First-principles data

(110) AgSnO₅As surface (No. 15), top layer O, then AgOAs by r²SCAN => surface energy 0.8 J/m²